Simulation summary

PtIn (space group R-3m) by r2SCAN meta-GGA (remark: doubtful: the k-mesh, or the interpolation on it, may be too coarse) => lattice parameter a 4.636 Å, cell parameter along the c axis 5.705 Å
InGaBP3 (space group Imm2) by GGA-PBEsol (remark: doubtful: the gap is so narrow that the bands may be inverted) => m_h* (harmonic average over directions) 0.206 m_e
Mg4LiAg2 (space group R-3m) by GGA-PBEsol => intrinsic resistivity at 300 K 7 uOhm cm
Pb4P2IBr (space group P2/m) by r2SCAN meta-GGA => frequency of the lowest Γ-point optical mode (negative values denote imaginary frequencies) 27.89 cm^-1
Ba3Sc2Cu2O5Te2 (space group I4/mmm) by BEEF-vdW => frequency of the lowest Γ-point optical mode (negative values denote imaginary frequencies) 18.24 cm^-1
Hf5Mo (space group Cmmm) by HSE06 hybrid DFT => volume per atom 21 Å³/atom
Zn2OS (space group I-42d), -3.6% biaxial strain in the (100) plane, other dimensions held by GGA-PBEsol => calculated energy gap 1.4 eV [experimental value: ZnO0.5S0.5 (alloy): band gap = 2.6 eV (films by pulsed laser deposition and ALD)]
NaRbKAs (space group F-43m) by HSE12s => calculated min. direct gap 0.541 eV
Na2AgTiF7 (space group Cm) by GGA-PBEsol => bulk modulus K 36 GPa
Ta2CrMn2Co (space group C2/m) by vdW-DF2 => volume per atom 14 Å³/atom
BaRh3Al2 (space group P6/mmm) by r2SCAN+SOC => volume per atom 18 Å³/atom
K2TaNbO6 (space group Imm2), +2% isotropic strain within the (010) plane by r2SCAN meta-GGA => d_max from O to its first coordination shell 2.230 Å, perpendicular strain ε_⊥ along the (010) normal -0.984 %
AlSb (space group F-43m) by r2SCAN meta-GGA => lattice thermal conductivity at 300 K, averaged over x, y and z 61.70 W/m·K, κ_l,avg (300 K, no isotope scattering) 65.13 W/m·K [experimental value: thermal conductivity = 56 W/(m K) (zincblende, 300 K)]
RbSrCaO6I (space group R3) by r2SCAN+D4 (remark: without LO-TO splitting) => highest phonon wavenumber at q = 0 (without LO–TO splitting) 728 cm^-1
Ti2AgAl3 (space group P3m1) by EAM (force field) => elastic constant C44 18.47 GPa, Poisson's ratio (Hill) 0.368, longitudinal sound speed in the polycrystalline material 4.966 km s⁻¹, polycrystalline transverse sound velocity 2.268 km s⁻¹, elastic-constant Debye temperature T_D 294.7 K
CdHg2Be2Te5 (space group R3m) by GGA-PBEsol (remark: without LO-TO splitting) => highest phonon wavenumber at q = 0 (without LO–TO splitting) 476 cm^-1